Simulation summary

1. double perovskite Ba$_2$LuIrO$_6$, neutral Ba vacancy, 30-atom supercell: r²SCAN density of states within about 0.4 eV of the Fermi level 0.204 states/eV per atom, spin polarisation near the Fermi level -77.77 %, net spin moment of the cell 8 μB, largest spin moment on one atom 1.195 μB
2. C1 Ga1 Zr2 [R-3m, No. 166], substitutional Cd on the Ga site, 25% Cd doping: LAK density of states within about 0.4 eV of the Fermi level 0.372 states/eV per atom